delta′-dititanium nitride, (100) biaxial strain, ε = -3% by AM05 => density of states within about 0.2 eV of the Fermi energy 0.453 states/eV per atom, total energy per atom referenced to zero strain 29.41 meV/atom, average in-plane normal stress (+ tensile, − compressive) -12.91 GPa
cobalt monosulfide [F-43m] by PBEsol => density of states within about 0.2 eV of the Fermi energy 1.040 states/eV per atom, average band velocity magnitude at E_F 4.629 10⁵ m/s
Co3IrNb4 [I4/mmm], uniaxial [110] strain of -4.5%, laterally clamped by r2SCAN => density of states within about 0.2 eV of the Fermi energy 0.874 states/eV per atom, total energy per atom referenced to zero strain 26.39 meV/atom, applied uniaxial stress (σ > 0 for tension) -13.37 GPa
ordered Hf0.75Ti0.25N [Pmmm] by r²SCAN-L => density of states within about 0.2 eV of the Fermi energy 0.359 states/eV per atom
MnIr2 [Cmmm] by HSE06 => density of states within about 0.2 eV of the Fermi energy 0.700 states/eV per atom, spin polarization near the Fermi level 30.55 %, largest on-site spin moment 4.070 μ_B
tetra-auricupride (AuCu), uniaxial [110] strain of +2%, laterally clamped by TASK => density of states within about 0.2 eV of the Fermi energy 0.274 states/eV per atom, average band velocity magnitude at E_F 10.67 10⁵ m/s
Ge2LaRu [R-3m], at the lattice parameters of LaNiGe2 by LDA => density of states within about 0.2 eV of the Fermi energy 0.578 states/eV per atom, average band velocity magnitude at E_F 4.330 10⁵ m/s
Co8Pd [I4/mmm], (001) biaxial strain, ε = +1% by r²SCAN+rVV10 => density of states within about 0.2 eV of the Fermi energy 0.725 states/eV per atom, spin polarization near the Fermi level -63.90 %, largest on-site spin moment 1.978 μ_B, total energy per atom referenced to zero strain 1.437 meV/atom, average in-plane normal stress (+ tensile, − compressive) 1.968 GPa
NbPtSe6Ti [P3m1] by LDA => density of states within about 0.2 eV of the Fermi energy 0.398 states/eV per atom
Mg3IrAu2 [P4/mmm] by r2SCAN => density of states within about 0.2 eV of the Fermi energy 0.260 states/eV per atom, intraband plasma frequency ω_p (isotropic average) 6.353 eV, bare in-plane plasma frequency ω_p,ab 6.087 eV, ħω_p,c 6.855 eV, orientation-averaged ρλ product 12.60 10⁻¹⁶ Ω m², in-plane ρλ product 13.46 10⁻¹⁶ Ω m²
LaP2Pd2Sr [P-3m1] by HSE06 => density of states within about 0.2 eV of the Fermi energy 0.196 states/eV per atom
Ru3Ta [I4/mmm], at the lattice parameters of WRu3 by r²SCAN+SOC => density of states within about 0.2 eV of the Fermi energy 0.949 states/eV per atom, average band velocity magnitude at E_F 4.736 10⁵ m/s
VPt2Ag [P4/mmm] by r²SCAN+rVV10 => density of states within about 0.2 eV of the Fermi energy 0.676 states/eV per atom, average band velocity magnitude at E_F 4.904 10⁵ m/s
MgNbTi2 [P4/mmm] by r²SCAN+D3(BJ)-ATM => density of states within about 0.2 eV of the Fermi energy 1.222 states/eV per atom, average band velocity magnitude at E_F 2.705 10⁵ m/s
AgAu2Ru [I-4m2] by LDA (VWN) => density of states within about 0.2 eV of the Fermi energy 1.157 states/eV per atom, average band velocity magnitude at E_F 2.153 10⁵ m/s, spin polarization near the Fermi level -44.53 %, largest on-site spin moment 1.262 μ_B
NbRe2V [Fm-3m] by r²SCAN+SOC => density of states within about 0.2 eV of the Fermi energy 0.313 states/eV per atom, average band velocity magnitude at E_F 3.048 10⁵ m/s
Mo3Ru [P2/m], on the lattice of Mo3Ag by r2SCAN => density of states within about 0.2 eV of the Fermi energy 1.122 states/eV per atom, average band velocity magnitude at E_F 3.909 10⁵ m/s
AuBa2 [Amm2] by MS-B86bl => density of states within about 0.2 eV of the Fermi energy 0.858 states/eV per atom, average band velocity magnitude at E_F 3.427 10⁵ m/s
GaGeSr2 [Amm2], at the lattice parameters of Ca2GaGe by HSE06 => density of states within about 0.2 eV of the Fermi energy 0.274 states/eV per atom, average band velocity magnitude at E_F 4.369 10⁵ m/s
Zr2RuZn [P4/mmm], on the lattice of Ti2RuZn by LDA => density of states within about 0.2 eV of the Fermi energy 0.460 states/eV per atom, average band velocity magnitude at E_F 4.013 10⁵ m/s
LaNiPtGa [R3m] by r²SCAN+rVV10 => density of states within about 0.2 eV of the Fermi energy 0.596 states/eV per atom
Nb5Pd [Cmmm], -2% biaxial strain in the (010) plane by r²SCAN+D3(BJ) => density of states within about 0.2 eV of the Fermi energy 0.823 states/eV per atom, total energy per atom referenced to zero strain 12.39 meV/atom, average in-plane normal stress (+ tensile, − compressive) -5.628 GPa
GeNV2 [P6_3/mmc] by r²SCAN+SOC => density of states within about 0.2 eV of the Fermi energy 0.843 states/eV per atom
Sr2Ru2NiIrAs4 [C222], -2.4% biaxial strain in the (010) plane by PBEsol => density of states within about 0.2 eV of the Fermi energy 0.502 states/eV per atom, total energy per atom referenced to zero strain 10.56 meV/atom, average in-plane normal stress (+ tensile, − compressive) -3.882 GPa
HfLaMg6 [P4/mmm] by TPSS => density of states within about 0.2 eV of the Fermi energy 0.542 states/eV per atom
AlNaSi [P-6m2] by HSE06 => density of states within about 0.2 eV of the Fermi energy 0.157 states/eV per atom, average band velocity magnitude at E_F 4.975 10⁵ m/s
LaPtSi [I41md], -1% biaxial strain in the (001) plane by PBEsol => density of states within about 0.2 eV of the Fermi energy 0.638 states/eV per atom, total energy per atom referenced to zero strain 2.122 meV/atom, average in-plane normal stress (+ tensile, − compressive) -1.546 GPa
Sr2Zn3Ge [R-3m] by HISS => density of states within about 0.2 eV of the Fermi energy 0.454 states/eV per atom
TiW3 [Pm-3n] by r2SCAN => density of states within about 0.2 eV of the Fermi energy 1.045 states/eV per atom, isotropic shear modulus μ (Hill approximation) 101.6 GPa, Hill-averaged Young's modulus 269.2 GPa, c11 503.3 GPa, c12 133.5 GPa, c44 66.41 GPa
Sc3PdN [I4/mcm] by HISS => density of states within about 0.2 eV of the Fermi energy 0.643 states/eV per atom
In3Zr [I4/mmm], (001) biaxial strain, ε = +2.4% by HSEsol => density of states within about 0.2 eV of the Fermi energy 0.333 states/eV per atom, average band velocity magnitude at E_F 7.039 10⁵ m/s, total energy per atom referenced to zero strain 15.21 meV/atom, average in-plane normal stress (+ tensile, − compressive) 4.586 GPa
PtAgCu6 [P4/mmm] by LDA => density of states within about 0.2 eV of the Fermi energy 0.259 states/eV per atom